According to RPBE//rev-vdW-DF2, the reaction Ru(PhEt)(chd)* → Ru(chd)* + PhEt* on Ru(0001) (PhEt: ethylbenzene, chd: 1,3-cyclohexadiene) (remark: the path may rise further; only an estimate, as no saddle converged) has an E_TS relative to the gas-phase reactant of 2.11 eV. At the rev-vdW-DF2 level, the reaction Mo(PhEt)2* → Mo(cyclo[C(CHCH3)CHCHCHCHCH])(PhEt)* + H* on Mo(110) precovered with 0.6 PhEt per nm² (1.75 nm² cell, PhEt: ethylbenzene) (remark: this method missed its lab check on clean surfaces' barriers; any barrier to entering the layer is left out) shows an E_TS relative to the gas-phase reactant of -1.71 eV. At the optB88-vdW//rev-vdW-DF2 level, the reaction Si2H6* → 2 SiH3* on Rh(111) precovered with 6.0 Cl per nm² (1.01 nm² cell) (remark: the same calculation in rev-vdW-DF2 missed its lab check on clean surfaces' barriers; the path may rise further; only an estimate, as no saddle converged; further bonds break past the saddle) shows an E_TS relative to the gas-phase reactant of -0.43 eV.